{"formula": "α-Mg2V2O7", "sg": "P21/c", "case": "holes", "xc": "HSE06+SOC", "remark": "The holes are so heavy that they may hop rather than move in bands, which the calculation assumes", "Seebeck coefficient at 300 K and a carrier concentration of 1e+18 cm⁻³ [μV K⁻¹]": 698, "Seebeck coefficient at 300 K and a carrier concentration of 1e+19 cm⁻³ [μV K⁻¹]": 500, "Seebeck coefficient at 300 K and a carrier concentration of 1e+20 cm⁻³ [μV K⁻¹]": 303, "Seebeck coefficient at 300 K and a carrier concentration of 1e+21 cm⁻³ [μV K⁻¹]": 120}
{"formula": "rutile platinic oxide", "case": "negative charge carriers (e⁻)", "xc": "HSE06+SOC", "Seebeck coefficient at 300 K and a carrier concentration of 1e+18 cm⁻³ [μV K⁻¹]": -366, "Seebeck coefficient at 300 K and a carrier concentration of 1e+19 cm⁻³ [μV K⁻¹]": -178, "Seebeck coefficient at 300 K and a carrier concentration of 1e+20 cm⁻³ [μV K⁻¹]": -50, "Seebeck coefficient at 300 K and a carrier concentration of 1e+21 cm⁻³ [μV K⁻¹]": -76}
{"formula": "AgAlGeTe4", "sg": "No. 82", "case": "holes", "xc": "HSE06+SOC", "Seebeck coefficient at 300 K and a carrier concentration of 1e+18 cm⁻³ [μV K⁻¹]": 338, "Seebeck coefficient at 300 K and a carrier concentration of 1e+19 cm⁻³ [μV K⁻¹]": 172, "Seebeck coefficient at 300 K and a carrier concentration of 1e+20 cm⁻³ [μV K⁻¹]": 89, "Seebeck coefficient at 300 K and a carrier concentration of 1e+21 cm⁻³ [μV K⁻¹]": 46}
{"formula": "spinel magnesium scandium selenide", "case": "negative charge carriers (e⁻)", "xc": "HSE06+SOC", "Seebeck coefficient at 300 K and a carrier concentration of 1e+18 cm⁻³ [μV K⁻¹]": -390, "Seebeck coefficient at 300 K and a carrier concentration of 1e+19 cm⁻³ [μV K⁻¹]": -201, "Seebeck coefficient at 300 K and a carrier concentration of 1e+20 cm⁻³ [μV K⁻¹]": -66, "Seebeck coefficient at 300 K and a carrier concentration of 1e+21 cm⁻³ [μV K⁻¹]": -42}
{"formula": "Rb2Mg(H2P2O7)2·2H2O", "sg": "No. 2", "case": "holes", "xc": "HSE06+SOC", "remark": "The holes are so heavy that they may hop rather than move in bands, which the calculation assumes", "Seebeck coefficient at 300 K and a carrier concentration of 1e+18 cm⁻³ [μV K⁻¹]": 784, "Seebeck coefficient at 300 K and a carrier concentration of 1e+19 cm⁻³ [μV K⁻¹]": 585, "Seebeck coefficient at 300 K and a carrier concentration of 1e+20 cm⁻³ [μV K⁻¹]": 387, "Seebeck coefficient at 300 K and a carrier concentration of 1e+21 cm⁻³ [μV K⁻¹]": 186}
{"formula": "potassium yttrium diphosphate", "sg": "No. 63", "case": "holes", "xc": "HSE06+SOC", "Seebeck coefficient at 300 K and a carrier concentration of 1e+18 cm⁻³ [μV K⁻¹]": 677, "Seebeck coefficient at 300 K and a carrier concentration of 1e+19 cm⁻³ [μV K⁻¹]": 480, "Seebeck coefficient at 300 K and a carrier concentration of 1e+20 cm⁻³ [μV K⁻¹]": 289, "Seebeck coefficient at 300 K and a carrier concentration of 1e+21 cm⁻³ [μV K⁻¹]": 140}
{"formula": "Cu2WO4", "sg": "No. 2", "case": "holes", "xc": "r²SCAN+SOC", "remark": "The undoped crystal's own electrons and holes change the coefficient by 10 μV/K or more up to 10¹⁹ per cm³ at 900 K, and the second set's often at heavier doping and lower temperature too. Those values, of which some even have their sign reversed, hang on the gap, and on giving electrons and holes the same relaxation time. r2SCAN usually makes a gap too narrow. HSE06 gives these bands a gap of 2.29 eV; The holes are so heavy that they may hop rather than move in bands, which the calculation assumes", "Seebeck coefficient at 300 K and a carrier concentration of 1e+18 cm⁻³ [μV K⁻¹]": 724, "Seebeck coefficient at 300 K and a carrier concentration of 1e+19 cm⁻³ [μV K⁻¹]": 526, "Seebeck coefficient at 300 K and a carrier concentration of 1e+20 cm⁻³ [μV K⁻¹]": 328, "Seebeck coefficient at 300 K and a carrier concentration of 1e+21 cm⁻³ [μV K⁻¹]": 130}
{"formula": "rhodium diarsenide", "sg": "No. 14", "case": "holes", "xc": "HSE06+SOC", "Seebeck coefficient at 300 K and a carrier concentration of 1e+18 cm⁻³ [μV K⁻¹]": 523, "Seebeck coefficient at 300 K and a carrier concentration of 1e+19 cm⁻³ [μV K⁻¹]": 333, "Seebeck coefficient at 300 K and a carrier concentration of 1e+20 cm⁻³ [μV K⁻¹]": 174, "Seebeck coefficient at 300 K and a carrier concentration of 1e+21 cm⁻³ [μV K⁻¹]": 45}
{"formula": "Ba2ScGaO5", "sg": "No. 74", "case": "negative charge carriers (e⁻)", "xc": "r²SCAN+SOC", "Seebeck coefficient at 300 K and a carrier concentration of 1e+18 cm⁻³ [μV K⁻¹]": -432, "Seebeck coefficient at 300 K and a carrier concentration of 1e+19 cm⁻³ [μV K⁻¹]": -239, "Seebeck coefficient at 300 K and a carrier concentration of 1e+20 cm⁻³ [μV K⁻¹]": -85, "Seebeck coefficient at 300 K and a carrier concentration of 1e+21 cm⁻³ [μV K⁻¹]": -22}
{"formula": "Ca2Pd(PO4)2", "sg": "No. 12", "case": "holes", "xc": "HSE06+SOC", "remark": "The holes are so heavy that they may hop rather than move in bands, which the calculation assumes", "Seebeck coefficient at 300 K and a carrier concentration of 1e+18 cm⁻³ [μV K⁻¹]": 772, "Seebeck coefficient at 300 K and a carrier concentration of 1e+19 cm⁻³ [μV K⁻¹]": 574, "Seebeck coefficient at 300 K and a carrier concentration of 1e+20 cm⁻³ [μV K⁻¹]": 375, "Seebeck coefficient at 300 K and a carrier concentration of 1e+21 cm⁻³ [μV K⁻¹]": 169}
{"formula": "C2H10Li2N2O8S2", "sg": "C2/c", "case": "electrons", "xc": "HSE06+SOC", "Seebeck coefficient at 300 K and a carrier concentration of 1e+18 cm⁻³ [μV K⁻¹]": -513, "Seebeck coefficient at 300 K and a carrier concentration of 1e+19 cm⁻³ [μV K⁻¹]": -316, "Seebeck coefficient at 300 K and a carrier concentration of 1e+20 cm⁻³ [μV K⁻¹]": -133, "Seebeck coefficient at 300 K and a carrier concentration of 1e+21 cm⁻³ [μV K⁻¹]": -27}
{"formula": "AlSiTe", "sg": "R-3m", "case": "electrons", "xc": "r²SCAN+SOC", "remark": "The undoped crystal's own electrons and holes change the coefficient by 10 μV/K or more up to 10¹⁸ per cm³ at 900 K, and the second set's often at heavier doping and lower temperature too. Those values hang on the gap, and on giving electrons and holes the same relaxation time. r2SCAN usually makes a gap too narrow. HSE06 gives these bands a gap of 1.44 eV", "Seebeck coefficient at 300 K and a carrier concentration of 1e+18 cm⁻³ [μV K⁻¹]": -595, "Seebeck coefficient at 300 K and a carrier concentration of 1e+19 cm⁻³ [μV K⁻¹]": -397, "Seebeck coefficient at 300 K and a carrier concentration of 1e+20 cm⁻³ [μV K⁻¹]": -206, "Seebeck coefficient at 300 K and a carrier concentration of 1e+21 cm⁻³ [μV K⁻¹]": -70}
{"formula": "C4H5ON2I", "sg": "No. 2", "case": "negative charge carriers (e⁻)", "xc": "r²SCAN+SOC", "Seebeck coefficient at 300 K and a carrier concentration of 1e+18 cm⁻³ [μV K⁻¹]": -663, "Seebeck coefficient at 300 K and a carrier concentration of 1e+19 cm⁻³ [μV K⁻¹]": -465, "Seebeck coefficient at 300 K and a carrier concentration of 1e+20 cm⁻³ [μV K⁻¹]": -270, "Seebeck coefficient at 300 K and a carrier concentration of 1e+21 cm⁻³ [μV K⁻¹]": -90}
{"formula": "Ca2MgWN4", "sg": "No. 31", "case": "holes", "xc": "HSE06+SOC", "Seebeck coefficient at 300 K and a carrier concentration of 1e+18 cm⁻³ [μV K⁻¹]": 636, "Seebeck coefficient at 300 K and a carrier concentration of 1e+19 cm⁻³ [μV K⁻¹]": 438, "Seebeck coefficient at 300 K and a carrier concentration of 1e+20 cm⁻³ [μV K⁻¹]": 244, "Seebeck coefficient at 300 K and a carrier concentration of 1e+21 cm⁻³ [μV K⁻¹]": 90}
{"formula": "AgSn2As3", "sg": "No. 9", "case": "holes", "xc": "r²SCAN+SOC", "remark": "The undoped crystal's own electrons and holes change the coefficient by 10 μV/K or more up to 10¹⁹ per cm³ at 300 K, up to 10²⁰ at 600 K and up to 10²⁰ at 900 K, and the second set's often at heavier doping and lower temperature too. Those values, of which some even have their sign reversed, hang on the overlap, and on giving electrons and holes the same relaxation time. r2SCAN can close a real gap. HSE06 gives these bands a gap of 0.04 eV", "Seebeck coefficient at 300 K and a carrier concentration of 1e+18 cm⁻³ [μV K⁻¹]": 20, "Seebeck coefficient at 300 K and a carrier concentration of 1e+19 cm⁻³ [μV K⁻¹]": 54, "Seebeck coefficient at 300 K and a carrier concentration of 1e+20 cm⁻³ [μV K⁻¹]": 74, "Seebeck coefficient at 300 K and a carrier concentration of 1e+21 cm⁻³ [μV K⁻¹]": 26}
{"formula": "Mg4P6N12Se", "sg": "I-43m", "case": "electrons", "xc": "r²SCAN+SOC", "Seebeck coefficient at 300 K and a carrier concentration of 1e+18 cm⁻³ [μV K⁻¹]": -395, "Seebeck coefficient at 300 K and a carrier concentration of 1e+19 cm⁻³ [μV K⁻¹]": -205, "Seebeck coefficient at 300 K and a carrier concentration of 1e+20 cm⁻³ [μV K⁻¹]": -65}
{"formula": "Al6Ge5", "sg": "No. 167", "case": "negative charge carriers (e⁻)", "xc": "HSE06+SOC", "Seebeck coefficient at 300 K and a carrier concentration of 1e+18 cm⁻³ [μV K⁻¹]": -540, "Seebeck coefficient at 300 K and a carrier concentration of 1e+19 cm⁻³ [μV K⁻¹]": -345, "Seebeck coefficient at 300 K and a carrier concentration of 1e+20 cm⁻³ [μV K⁻¹]": -171, "Seebeck coefficient at 300 K and a carrier concentration of 1e+21 cm⁻³ [μV K⁻¹]": -48}
{"formula": "dicopper sulfate", "sg": "No. 70", "case": "negative charge carriers (e⁻)", "xc": "HSE06+SOC", "Seebeck coefficient at 300 K and a carrier concentration of 1e+18 cm⁻³ [μV K⁻¹]": -471, "Seebeck coefficient at 300 K and a carrier concentration of 1e+19 cm⁻³ [μV K⁻¹]": -276, "Seebeck coefficient at 300 K and a carrier concentration of 1e+20 cm⁻³ [μV K⁻¹]": -108, "Seebeck coefficient at 300 K and a carrier concentration of 1e+21 cm⁻³ [μV K⁻¹]": -27}
{"formula": "BiCdO2Cl", "sg": "No. 11", "case": "holes", "xc": "HSE06+SOC", "Seebeck coefficient at 300 K and a carrier concentration of 1e+18 cm⁻³ [μV K⁻¹]": 637, "Seebeck coefficient at 300 K and a carrier concentration of 1e+19 cm⁻³ [μV K⁻¹]": 440, "Seebeck coefficient at 300 K and a carrier concentration of 1e+20 cm⁻³ [μV K⁻¹]": 247, "Seebeck coefficient at 300 K and a carrier concentration of 1e+21 cm⁻³ [μV K⁻¹]": 88}
{"formula": "Ruddlesden–Popper Ba3Zr2O7", "case": "negative charge carriers (e⁻)", "xc": "HSE06+SOC", "Seebeck coefficient at 300 K and a carrier concentration of 1e+18 cm⁻³ [μV K⁻¹]": -477, "Seebeck coefficient at 300 K and a carrier concentration of 1e+19 cm⁻³ [μV K⁻¹]": -279, "Seebeck coefficient at 300 K and a carrier concentration of 1e+20 cm⁻³ [μV K⁻¹]": -96, "Seebeck coefficient at 300 K and a carrier concentration of 1e+21 cm⁻³ [μV K⁻¹]": -32}
{"formula": "BaRu2Ge2", "sg": "No. 70", "case": "holes", "xc": "HSE06+SOC", "Seebeck coefficient at 300 K and a carrier concentration of 1e+18 cm⁻³ [μV K⁻¹]": 44, "Seebeck coefficient at 300 K and a carrier concentration of 1e+19 cm⁻³ [μV K⁻¹]": 45, "Seebeck coefficient at 300 K and a carrier concentration of 1e+20 cm⁻³ [μV K⁻¹]": 51, "Seebeck coefficient at 300 K and a carrier concentration of 1e+21 cm⁻³ [μV K⁻¹]": 43}
{"formula": "Ag(XeF2)2(PF6)", "sg": "No. 140", "case": "holes", "xc": "r²SCAN+SOC", "Seebeck coefficient at 300 K and a carrier concentration of 1e+18 cm⁻³ [μV K⁻¹]": 619, "Seebeck coefficient at 300 K and a carrier concentration of 1e+19 cm⁻³ [μV K⁻¹]": 420, "Seebeck coefficient at 300 K and a carrier concentration of 1e+20 cm⁻³ [μV K⁻¹]": 222, "Seebeck coefficient at 300 K and a carrier concentration of 1e+21 cm⁻³ [μV K⁻¹]": 50}
{"formula": "SrCuSF", "sg": "P4/nmm", "case": "holes", "xc": "HSE06+SOC", "Seebeck coefficient at 300 K and a carrier concentration of 1e+18 cm⁻³ [μV K⁻¹]": 651, "Seebeck coefficient at 300 K and a carrier concentration of 1e+19 cm⁻³ [μV K⁻¹]": 453, "Seebeck coefficient at 300 K and a carrier concentration of 1e+20 cm⁻³ [μV K⁻¹]": 255, "Seebeck coefficient at 300 K and a carrier concentration of 1e+21 cm⁻³ [μV K⁻¹]": 70}
{"formula": "In2F3", "sg": "No. 12", "case": "negative charge carriers (e⁻)", "xc": "r²SCAN+SOC", "Seebeck coefficient at 300 K and a carrier concentration of 1e+18 cm⁻³ [μV K⁻¹]": -442, "Seebeck coefficient at 300 K and a carrier concentration of 1e+19 cm⁻³ [μV K⁻¹]": -249, "Seebeck coefficient at 300 K and a carrier concentration of 1e+20 cm⁻³ [μV K⁻¹]": -90, "Seebeck coefficient at 300 K and a carrier concentration of 1e+21 cm⁻³ [μV K⁻¹]": -24}
{"formula": "thortveitite-type scandium pyrosilicate", "case": "negative charge carriers (e⁻)", "xc": "r²SCAN+SOC", "Seebeck coefficient at 300 K and a carrier concentration of 1e+18 cm⁻³ [μV K⁻¹]": -587, "Seebeck coefficient at 300 K and a carrier concentration of 1e+19 cm⁻³ [μV K⁻¹]": -389, "Seebeck coefficient at 300 K and a carrier concentration of 1e+20 cm⁻³ [μV K⁻¹]": -201, "Seebeck coefficient at 300 K and a carrier concentration of 1e+21 cm⁻³ [μV K⁻¹]": -64}
{"formula": "Ba2OTe", "sg": "No. 129", "case": "negative charge carriers (e⁻)", "xc": "r²SCAN+SOC", "Seebeck coefficient at 300 K and a carrier concentration of 1e+18 cm⁻³ [μV K⁻¹]": -388, "Seebeck coefficient at 300 K and a carrier concentration of 1e+19 cm⁻³ [μV K⁻¹]": -199, "Seebeck coefficient at 300 K and a carrier concentration of 1e+20 cm⁻³ [μV K⁻¹]": -62}
{"formula": "SrP2", "sg": "No. 14", "case": "negative charge carriers (e⁻)", "xc": "HSE06+SOC", "Seebeck coefficient at 300 K and a carrier concentration of 1e+18 cm⁻³ [μV K⁻¹]": -424, "Seebeck coefficient at 300 K and a carrier concentration of 1e+19 cm⁻³ [μV K⁻¹]": -232, "Seebeck coefficient at 300 K and a carrier concentration of 1e+20 cm⁻³ [μV K⁻¹]": -79, "Seebeck coefficient at 300 K and a carrier concentration of 1e+21 cm⁻³ [μV K⁻¹]": -45}
{"formula": "Sr2InTaO6", "sg": "No. 12", "case": "negative charge carriers (e⁻)", "xc": "HSE06+SOC", "Seebeck coefficient at 300 K and a carrier concentration of 1e+18 cm⁻³ [μV K⁻¹]": -434, "Seebeck coefficient at 300 K and a carrier concentration of 1e+19 cm⁻³ [μV K⁻¹]": -241, "Seebeck coefficient at 300 K and a carrier concentration of 1e+20 cm⁻³ [μV K⁻¹]": -85, "Seebeck coefficient at 300 K and a carrier concentration of 1e+21 cm⁻³ [μV K⁻¹]": -58}
{"formula": "ordered Hg0.5Cd0.5Te", "sg": "No. 115", "case": "holes", "xc": "r²SCAN+SOC", "remark": "The undoped crystal's own electrons and holes change the coefficient by 10 μV/K or more up to 10¹⁸ per cm³ at 300 K, up to 10¹⁹ at 600 K and up to 10¹⁹ at 900 K, and the second set's often at heavier doping and lower temperature too. Those values, of which some even have their sign reversed, hang on the gap, and on giving electrons and holes the same relaxation time. r2SCAN usually makes a gap too narrow. HSE06 gives these bands a gap of 0.45 eV", "Seebeck coefficient at 300 K and a carrier concentration of 1e+18 cm⁻³ [μV K⁻¹]": 170, "Seebeck coefficient at 300 K and a carrier concentration of 1e+19 cm⁻³ [μV K⁻¹]": 249, "Seebeck coefficient at 300 K and a carrier concentration of 1e+20 cm⁻³ [μV K⁻¹]": 95, "Seebeck coefficient at 300 K and a carrier concentration of 1e+21 cm⁻³ [μV K⁻¹]": 29}
{"formula": "Sr6CdSn(BO3)6", "sg": "No. 148", "case": "holes", "xc": "r²SCAN+SOC", "remark": "The holes are so heavy that they may hop rather than move in bands, which the calculation assumes", "Seebeck coefficient at 300 K and a carrier concentration of 1e+18 cm⁻³ [μV K⁻¹]": 780, "Seebeck coefficient at 300 K and a carrier concentration of 1e+19 cm⁻³ [μV K⁻¹]": 582, "Seebeck coefficient at 300 K and a carrier concentration of 1e+20 cm⁻³ [μV K⁻¹]": 384, "Seebeck coefficient at 300 K and a carrier concentration of 1e+21 cm⁻³ [μV K⁻¹]": 186}
{"formula": "Sr7Sn(BO3)6", "sg": "No. 148", "case": "negative charge carriers (e⁻)", "xc": "r²SCAN+SOC", "Seebeck coefficient at 300 K and a carrier concentration of 1e+18 cm⁻³ [μV K⁻¹]": -436, "Seebeck coefficient at 300 K and a carrier concentration of 1e+19 cm⁻³ [μV K⁻¹]": -243, "Seebeck coefficient at 300 K and a carrier concentration of 1e+20 cm⁻³ [μV K⁻¹]": -87, "Seebeck coefficient at 300 K and a carrier concentration of 1e+21 cm⁻³ [μV K⁻¹]": -17}
{"formula": "SrLaCuTe2S", "sg": "Cmcm", "case": "electrons", "xc": "HSE06+SOC", "Seebeck coefficient at 300 K and a carrier concentration of 1e+18 cm⁻³ [μV K⁻¹]": -409, "Seebeck coefficient at 300 K and a carrier concentration of 1e+19 cm⁻³ [μV K⁻¹]": -218, "Seebeck coefficient at 300 K and a carrier concentration of 1e+20 cm⁻³ [μV K⁻¹]": -70}